{"formula": "tetragonal GeSi3", "sg": "P-4m2, no. 115", "xc": "GFN1-xTB (tight binding)", "lowest q = 0 optical phonon frequency ν_opt (minus sign if imaginary) [cm-1]": 101.4}
{"formula": "Pb2SnTiO6", "sg": "P4mm", "xc": "PBE", "lowest q = 0 optical phonon frequency ν_opt (minus sign if imaginary) [cm-1]": 30.35, "mean electronic dielectric constant ε∞": 5.921, "direction-averaged n(0)": 2.433, "birefringence Δn (ne − no)": -0.103}